Computed values

crystal  space group  functional  E_form [eV atom⁻¹]
PdMgTe  F-43m, No. 216  PET-MAD-S 1.6 (machine-learned potential)  -0.73